DFT results

MACE-MPA-0 (machine-learned potential) predicts that orthorhombic MgSn₂As₂ in #36 has a formation energy of -0.13 eV/atom.